HSE06 run on orthorhombic Sc2AsSe (space group Pmmn) finished: electronic DOS in a window of about ±0.2 eV centered on the Fermi energy = 0.247 states/eV per atom
r²SCAN run on tetragonal TiHfSb (space group I4mm) finished: electronic DOS in a window of about ±0.2 eV centered on the Fermi energy = 0.984 states/eV per atom, mean Fermi velocity ⟨v_F⟩ = 2.239 10⁵ m/s, polarization-averaged intraband plasma energy = 2.945 eV, ħω_p,ab = 2.662 eV, intraband plasma frequency ω_p (E ∥ c) = 3.442 eV, product of resistivity and electron mean free path, averaged over directions = 14.74 10⁻¹⁶ Ω m²
HSE06 run on tetragonal TaMoRu4Pt2 (space group I4/mmm) finished: electronic DOS in a window of about ±0.2 eV centered on the Fermi energy = 0.331 states/eV per atom, VRH shear modulus G = 206.4 GPa, isotropic Young's modulus in the Voigt–Reuss–Hill (VRH) scheme = 511.5 GPa, C11 = 608.2 GPa, C12 = 127.9 GPa, C13 = 243.8 GPa
r²SCAN run on tetragonal Pd5Ag2Cu (space group I4/mmm) (remark: doubtful) finished: electronic DOS in a window of about ±0.2 eV centered on the Fermi energy = 0.655 states/eV per atom